| formula | space group | system | method | remark | result |
|---|---|---|---|---|---|
| Ga3AlP2As2 | P3m1, trigonal | at 4 gigapascals | GGA-PBEsol | - | lowest optical phonon at the zone centre (negative if imaginary) 48.70 cm⁻¹ |
| Ag4KCsRb2Se4 | C2/m, monoclinic | at the lattice parameters of Rb2CsKAg4Te4 | HSE06 | - | calculated smallest direct gap 0.926 eV |
| 2H-ScCuO2 | P63/mmc | -2% uniaxial strain along [1-100] | r²SCAN | without LO-TO splitting | highest zone-center phonon 747 cm-1 |
| NbNiGe (niobium nickel germanide) | P63mc, hexagonal | at the lattice parameters of ZrNiGe | r²SCAN | - | resistivity from phonons at 300 K (in the basal plane) 207.9 μΩ cm; resistivity from phonons at 300 K (along c) 57.38 μΩ cm; electron-phonon coupling constant λ 0.513; electrons' mean free path at 300 K 3.250 nm |